{"formula": "zinc-blende GaP", "sg": "F-43m", "case": "Mg on Ga's site next to a vacancy of Ga, charge -2, atom: P with 2 Ga at 2.40 to 2.41 Å, 1 P at 2.42 Å and 1 Mg at 2.69 Å, 1.8 Å from the defect", "xc": "PBEsol ΔSCF on r2SCAN geometries", "remark": "such values missed their lab check, which had only other elements; one k-point can split like atoms by about 0.3 eV; less sure, as charge may have moved towards the hole", "core-level P 2p binding-energy shift (relative to the perfect crystal) [eV]": -0.39}